Simulation summary

| Compound | Symmetry | Case | Method | Theoretical band gap [eV] |
|---|---|---|---|---|
| trigonal ordered WSe0.5Te1.5 | P3m1, No. 156 | 6 GPa | PBE0 | 1.32 |